Calculations on an S atom (bonded to O and Si of the surface) of adsorbed atomic S on low-cristobalite SiO2 (101) facet terminated by single silanols at 4.9/nm² (adsorbate coverage of 0.61 per nm²) with r2SCAN on r2SCAN+rVV10 geometries (remark: at best metastable, as a reacted form is lower; a bond of the surface opens) yield a Bader charge of S (ground state) of -0.11 e, a Bader charge of S (with the core hole, counting its charge) of 0.19 e and an adsorbate's gain of Bader electrons with the core hole (which overstates the charge transfer) of 0.70.
Calculations on sulfur-site chlorine in molybdenite (MoS2) (#194) (2H polytype, at the measured lattice, charge +1, atom: S with 3 Mo at 2.40 Å, 3.1 Å from the defect) with r²SCAN yield a Bader charge of S (ground state) of -0.62 e and a change in the Bader charge of S (from the perfect crystal) of 0.00 e.
With r2SCAN on r2SCAN+rVV10 geometries, we obtain for an S atom (in C4H9S; bonded to C, and to 3 Mo of the surface) of reacted BuSH (split into C4H9S (on Mo) and H (on Mo)) on Mo(110) (clean surface) (adsorbate coverage of 0.89 per nm²) (remark: other products may be lower) a Bader charge of S (ground state) of -0.68 e, a Bader charge of S (with the core hole, counting its charge) of -0.56 e and an adsorbate's gain of Bader electrons with the core hole (which overstates the charge transfer) of 0.76.